DFT results

DFT (r2SCAN) gives the (010) surface of Ba3P4 (Fdd2) (9.2 Å film) a theoretical minimum vertical band gap of 0.807 eV.
DFT-PBE predicts that a neutral O interstitial in PbSi5C6 (P3m1) (36-atom cell, from the pure elements) has a defect formation energy of 0.16 eV.
DFT-PBE gives an Au_Mg center (site 2 of 3) in LiMg6GaO8 (P4/mmm) (1-in-12 replacement) a theoretical largest gap near E_F of 0.844 eV and a theoretical HOMO-LUMO energy gap ΔE_HL of 0.000 eV.
hybrid DFT (HSE06) gives scheelite zirconium germanate(001) surface (7.9-Å-thick slab) a CBM depth below vacuum of 3.07 eV.
DFT (r2SCAN) predicts that a neutral V_Si center (site 5 of 6) in SnGeSi3 (R3m) (30-atom cell, chemical potentials of the pure elements) (remark: doubtful: it includes the strain energy of another functional's geometry) has a defect formation energy of 3.60 eV.
DFT (r2SCAN) gives B19 WIr(001) surface (Pmma) (14.6-Å-thick slab) a work function Φ of 5.14 eV.
DFT (r2SCAN) predicts that Ca2VTaO6 (P4/mmm) has an electronic density of states near the Fermi level (within about 0.4 eV) of 0.163 states/eV per atom, a spin polarization around the Fermi energy of 93.35 % and a max. atomic spin moment m_s of 1.730 Bohr magnetons.
hybrid DFT (HSE06) predicts that Al4P2AsSb(11-20) surface (R3m) (8.1-Å-thick slab) has an ionization energy of 5.58 eV.
rVV10 predicts that a Ge_Si center in MgSiTe3 (R3m) (1-in-7 replacement) has an electronic density of states near the Fermi level (within about 0.4 eV) of 0.573 states/eV per atom.
PW91 gives a neutral As_Al center in Al2PAs (P-4m2) (supercell of 32 atoms) a theoretical largest gap near E_F of 0.451 eV and a theoretical HOMO-LUMO energy gap ΔE_HL of 0.237 eV.
DFT-PBEsol gives AgAl4 (C2/m) a V/N of 16.3 A^3/atom.
PBE+D3(BJ) predicts that a 2D slab of 1T-tin diselenide (P-3m1) (thickness of 3 layers) has a theoretical band gap of 0.67 eV. When SnSe2 (P-3m1) is measured, the band gap is 1.0 eV (n-type).
DFT-PBEsol gives a neutral V_F center (site 2 of 3) in MgZn3F8 (Immm) (36-atom cell, chemical potentials of the pure elements) a defect formation energy of 5.35 eV.
PET-OMAD-S (machine-learned potential) gives lithium zirconium nitride (P-3m1) a V/N of 9.9 A^3/atom.
B3LYP gives indium niobate (P2/c) a theoretical largest gap near E_F of 5.061 eV and a theoretical HOMO-LUMO energy gap ΔE_HL of 5.061 eV.
TPSS gives P substituting for S (site 2 of 4) in Zn5S4Te (Cm) (1 in 12) (remark: doubtful: it includes the strain energy of another functional's geometry) a substitution energy of 1.79 eV.